Computed values

Q: What does DFT-LDA give for a neutral As vacancy in U2AsN2 (P-3m1) (30-atom cell)?
A: The DOS within ~0.4 eV of EF is 1.942 states/eV per atom, the spin polarisation near the Fermi level is 52.76 %, the cell spin magnetic moment is 18.01 μ_B and the maximum site-projected spin moment is 1.182 μ_B.

Task: estimate the PET-OMat-S+D3(BJ) (machine-learned potential) result for a nanosheet of AuPS2 (Pm) (3 layers).
Answer: cleavage energy 0.45 J/m2